* alpha-Al2O3 (R-3c), interstitial N, charge 0, spin 1/2, about C1 symmetry, nucleus: O with 1 N at 1.31 Å and 1 Al at 1.72 Å, 1.31 Å from the atom with the most spin: r2SCAN on HSE06 geometries (remark: in a test radical the isotropic part was over 25% off the all-electron value) isotropic ¹⁷O hyperfine coupling a -56.2 MHz, axial ¹⁷O hyperfine coupling b (A∥ = a + 2b) -67.0 MHz
* InGaZnO<sub>4</sub> (P2/m, no. 10), F-Al pair (F<sub>i</sub>–Al<sub>Ga</sub>), Ga and Zn ordered in rows, charge 0, spin 1/2, about C1 symmetry, nucleus: O with 1 Ga at 1.83 Å, 1 Al at 2.07 Å and 1 Zn at 2.20 Å, with the most spin: DD-PBE0 on HSE06 geometries isotropic ¹⁷O hyperfine coupling a -44.7 MHz, axial ¹⁷O hyperfine coupling b (A∥ = a + 2b) -111 MHz, quadrupole coupling eQVzz/h of ¹⁷O -11.2 MHz, net spin on the atom (in its Voronoi cell) 0.703 electrons